Computed values

| Crystal | System | Method | Remark | ΔH‡(298 K) relative to separated reactants on the doublet surface [kJ/mol] |
|---|---|---|---|---|
| gas-phase reaction WCl5 + SiH(OSiH3)3 → W(Si(OSiH3)3)Cl4 + HCl | second reactant: a molecular model of a hydride; surface modeled: silica | PBE0-D3(BJ)//ωB97X-D3(BJ) | not checked against measurements; another of the model's groups binds in the highest saddle, which may lie too low; strong spin-orbit coupling is left out | 82.6 |